DFT results

When NbMoSn2S8 (Pmm2) is calculated with rVV10, the DOS near EF (about ±0.4 eV) is 0.510 states/eV per atom.
We ran r²SCAN on nickel on the copper site in Hf4CuP (P4/mcc) (1-in-4 replacement) and found that its DOS near EF (about ±0.4 eV) is 0.777 states/eV per atom.
We ran PBEsol on indium on the vanadium site (site 1 of 3) in HfV3O8 (Pmmm) (1-in-9 replacement) and found that its DOS near EF (about ±0.4 eV) is 0.482 states/eV per atom, its spin polarisation near the Fermi level is 90.63 %, its total magnetic moment per cell is 7 μB and its highest spin magnetic moment among all atomic sites is 0.916 μB.
When β1-trinickel silicide is calculated with r²SCAN, the DOS near EF (about ±0.4 eV) is 0.603 states/eV per atom, the modulus of rigidity (Hill average) is 117.9 GPa, the Young's modulus (Voigt–Reuss–Hill average) is 303.4 GPa, the elastic stiffness coefficient c11 is 348.3 GPa, the elastic stiffness coefficient c12 is 181.2 GPa and the elastic stiffness coefficient c44 is 148.5 GPa. When it is measured, the Young's modulus is 139.3 GPa.
When a neutral palladium vacancy in La3PdGe3 (Imm2) (35-atom host supercell) is calculated with r²SCAN, the DOS near EF (about ±0.4 eV) is 0.693 states/eV per atom.
We ran r²SCAN on PdAu2Zn2 (R-3m) and found that its DOS near EF (about ±0.4 eV) is 0.232 states/eV per atom.
When tungsten on the molybdenum site (14-fold site) in Mo5Cr4 (I4/mmm) (doped with 10% tungsten) is calculated with HSE06, the DOS near EF (about ±0.4 eV) is 0.467 states/eV per atom.
When Bi4Se2S (R-3m) is calculated with rVV10, the DOS near EF (about ±0.4 eV) is 0.180 states/eV per atom.
When MgPd4As2 (P1) is calculated with vdW-DF3-opt1 (remark: doubtful: the average over energy may be far from the value at the Fermi level itself, and can even change the other way), the DOS near EF (about ±0.4 eV) is 0.406 states/eV per atom.
We ran r²SCAN+rVV10 on a neutral tantalum vacancy (next to 3 Al, 3 Fe, 9 Mn and 1 Ta) in Ta3Mn7FeAl (P3m1) (36-atom host supercell) and found that its DOS near EF (about ±0.4 eV) is 0.912 states/eV per atom, its spin polarisation near the Fermi level is 15.12 %, its total magnetic moment per cell is 37.45 μB and its highest spin magnetic moment among all atomic sites is 2.146 μB.
When ruthenium on the indium site in NaCl-type indium monotelluride (1-in-16 replacement) is calculated with PBEsol, the DOS near EF (about ±0.4 eV) is 0.400 states/eV per atom.
We ran HSE06 on titanium on the tungsten site in HfTaW2Si2 (Fmm2) (doped with 12.5% titanium) and found that its DOS near EF (about ±0.4 eV) is 0.486 states/eV per atom.
We ran LDA on neutral manganese on the zinc site in TaMn4Zn (F-43m) (24-atom host supercell) (remark: doubtful) and found that its DOS near EF (about ±0.4 eV) is 1.246 states/eV per atom, its spin polarisation near the Fermi level is -0.70 %, its total magnetic moment per cell is 2.491 μB and its highest spin magnetic moment among all atomic sites is 2.418 μB.
We ran MS-B86bl on Pd2PtB2 (C2) and found that its DOS near EF (about ±0.4 eV) is 0.154 states/eV per atom and its ΔE_mix vs. R-3c Pt3B2 and R-3c Pd3B2 is -15.26 meV per atom.
When a neutral Ge-on-Mg antisite in MgLaRu2Ge2 (P4mm) (24-atom cell) is calculated with optB88-vdW, the DOS near EF (about ±0.4 eV) is 0.465 states/eV per atom.
When gadolinium on the titanium site (site 2 of 2) in Ni3Ti-type TiPd3 (1-in-12 replacement) is calculated with r²SCAN (remark: doubtful: the average over energy may be far from the value at the Fermi level itself, and can even change the other way), the DOS near EF (about ±0.4 eV) is 0.326 states/eV per atom.
When In5NAs3Sb (Cm) is calculated with optB88-vdW, the DOS near EF (about ±0.4 eV) is 0.103 states/eV per atom.
When a neutral tellurium vacancy (site 3 of 8) in HfZr2PtTe8 (P3m1) (36-atom host supercell) is calculated with HSE06+D3(BJ), the DOS near EF (about ±0.4 eV) is 0.301 states/eV per atom.
When In2AsPS2 (Pm) is calculated with LDA, the DOS near EF (about ±0.4 eV) is 0.125 states/eV per atom.
When a neutral silicon vacancy (site 5 of 6) in PtPd3Ni4Si8 (Pm) (32-atom host supercell) is calculated with PBEsol, the DOS near EF (about ±0.4 eV) is 0.264 states/eV per atom.
When Ti3TaRu4 (P4/mmm) is calculated with PBEsol, the DOS near EF (about ±0.4 eV) is 0.620 states/eV per atom.
We ran PBEsol on arsenic on the oxygen site (site 2 of 6) in Sc3ZrO6 (P21/m) (1-in-24 replacement) and found that its DOS near EF (about ±0.4 eV) is 0.093 states/eV per atom.
We ran HSE06 on Cd substituting for Al in Sc3CoAl3Sn2 (P31m) (1 in 9) and found that its DOS near EF (about ±0.4 eV) is 0.252 states/eV per atom.
When a neutral copper vacancy in Zr3PtCu2Al3 (P31m) (27-atom host supercell) is calculated with r²SCAN, the DOS near EF (about ±0.4 eV) is 0.563 states/eV per atom.